DFT results

SrHfZrOs3PtAl2 (Pmmn) by GGA-PBEsol -> modulus of elasticity in shear 58 GPa, E 147 GPa